Within r2SCAN+rVV10, an Ag(i) center in monoclinic Cd4Ge3Se10 (C2) is found to have a binding energy of a single interstitial Ag atom of -0.67 eV, a ΔV_rel(Ag_i) of 24.4 Å3 and a change in total magnetization of the cell upon insertion of one Ag atom of 0.00 μ_B.